Y2InGaO6 in R3, #146, at 16 GPa
functional: LAK
electron effective mass: 0.39 m_e